DFT results

zinc-blende InAs (F-43m, #216), carbon substituting for indium (C_{In}), q = +1, no scattering by free electrons or holes | PBEsol (partly with r2SCAN force constants) + T-matrix and Boltzmann transport (remark: the same calculation in r2SCAN missed its lab check on dopants that give free carriers; the defect's scattering is probably a little low; from a small supercell, whose images affect the defect strongly; the host's gap nearly or wholly closes in this functional) | κph (T = 300 K, n_def = 1 × 10¹⁷ cm⁻³) 20.8 W/(m·K) | κph (T = 300 K, n_def = 1 × 10¹⁸ cm⁻³) 20.6 W/(m·K) | phonon contribution to the thermal conductivity at 300 K with 1 × 10¹⁹ defects per cm³ 18.9 W/(m·K) | 300 K lattice thermal conductivity at a defect density of 1E20 cm-3 12.9 W/(m·K) | κ_lat(300 K) at a defect concentration of 1×10²¹ cm⁻³ 6.08 W/(m·K)
4H-SiC, vanadium substituting for silicon, 4H, site Si_k, q = -1, 2S = 2, n_def = 1 × 10²⁰ cm⁻³, no phonon-carrier scattering, directional avg. | HSE06 (partly with r2SCAN force constants) + T-matrix and Boltzmann transport (remark: the same calculation in r2SCAN missed its lab check on dopants that give free carriers; the defect's scattering is probably a little low; leaves out scattering by the defect's spin or reorientation; from a small supercell, whose images affect the defect strongly) | κL (300 K, boundary MFP 20 nm) 26.6 W/(m·K) | κL (300 K, boundary MFP 100 nm) 58.8 W/(m·K) | κL (300 K, boundary MFP 1000 nm) 110 W/(m·K)
wurtzite AlN (P63mc), B on N's site, charge +4, B relaxed off the site, like an interstitial beside a vacancy, no free-carrier scattering, 1e20 defects/cm³ | r2SCAN + T-matrix and Boltzmann transport (remark: this method missed its lab check on dopants that give free carriers; the defect's scattering is probably a little low) | 300 K lattice thermal conductivity k⊥c 114 W/(m·K) | κph(300 K) along c 105 W/(m·K)
zinc-blende AlAs, iron substituting for aluminum (Fe_{Al}), charge state -1, 4 unpaired electrons, free-carrier scattering neglected, defect concentration 1 × 10²⁰ cm⁻³ | HSE06 (partly with r2SCAN force constants) + T-matrix and Boltzmann transport (remark: the same calculation in r2SCAN missed its lab check on dopants that give free carriers; the defect's scattering is probably a little low; leaves out scattering by the defect's spin or reorientation) | lattice thermal conductivity at 300 K with defect scattering from force-constant changes only 56.3 W/(m·K)
α-Al2O3, hydrogen interstitial defect (H_{i}), 1×10²⁰ cm⁻³ of defects in the +1 charge state, neglecting phonon-carrier scattering | HSE06 (partly with r2SCAN force constants) + T-matrix and Boltzmann transport (remark: the same calculation in r2SCAN missed its lab check on dopants that give free carriers; the defect's scattering is probably a little low) | 300 K lattice thermal conductivity k⊥c 34.0 W/(m·K) | κph(300 K) along c 35.4 W/(m·K)
alpha-GaN, strontium substituting for gallium (Sr_{Ga}), defects of charge -1 at 1×10²⁰ cm⁻³, no scattering by free electrons or holes, mean over crystal directions | HSE06 (partly with r2SCAN force constants) + T-matrix and Boltzmann transport (remark: the same calculation in r2SCAN missed its lab check on dopants that give free carriers; from a small supercell, whose images affect the defect strongly) | lattice thermal conductivity κL at 300 K in the mass-only approximation for defect scattering 217 W/(m·K)
zinc-blende BP (F-43m, #216), arsenic substituting for phosphorus (As_{P}), with 1 × 10²⁰ cm⁻³ of charge-neutral defects | r2SCAN + T-matrix and Boltzmann transport (remark: this method missed its lab check) | lattice thermal conductivity κL at 300 K in the mass-only approximation for defect scattering 205 W/(m·K) | lattice thermal conductivity at 300 K with defect scattering from force-constant changes only 458 W/(m·K)
hexagonal InN, germanium substituting for indium (Ge_{In}), defects of charge +1 at 1×10²⁰ cm⁻³, no scattering by free electrons or holes, mean over crystal directions | PBEsol (partly with r2SCAN force constants) + T-matrix and Boltzmann transport (remark: the same calculation in r2SCAN missed its lab check on dopants that give free carriers; the defect's scattering is probably a little low; the host's gap nearly or wholly closes in this functional) | lattice thermal conductivity at 300 K with defect scattering from force-constant changes only 76.8 W/(m·K)